{"formula": "rhombohedral RuCo2Ni2Si10", "sg": "R-3m, no. 166", "case": "(0001) plane strained biaxially by -2%", "xc": "GGA-PBE", "computed energy gap [eV]": 0.00}
{"formula": "tetragonal Cu2MnGaSe4", "sg": "I-4, no. 82", "case": "(001) plane strained biaxially by +0.8%", "xc": "GGA-PBE", "computed energy gap [eV]": 0.00}
{"formula": "TiMoTe4", "case": "atomically thin sheet, +2% uniaxial strain along the shortest lattice vector", "xc": "r2SCAN+rVV10", "computed energy gap [eV]": 0.00}
{"formula": "rhombohedral AuAlAsI", "sg": "R3m, no. 160", "xc": "GW (G0W0 from PBE)", "computed energy gap [eV]": 1.71}
{"formula": "tetragonal YGaN2", "sg": "P-4m2, no. 115", "xc": "LDA", "computed energy gap [eV]": 0.31}
{"formula": "orthorhombic MgZn2Te3", "sg": "Imm2, no. 44", "case": "(001) plane strained biaxially by +2%", "xc": "HSE06+D3(BJ)-ATM", "computed energy gap [eV]": 2.33}
{"formula": "rhombohedral LaLuAl2O6", "sg": "R32, no. 155", "case": "(0001) plane strained biaxially by +1.2%", "xc": "HSE06@PBE", "computed energy gap [eV]": 7.12}
{"formula": "villiaumite (NaF)", "xc": "HSE06@PBE", "computed energy gap [eV]": 8.24, "experiment": "band gap 11.6 eV (NaCl structure)"}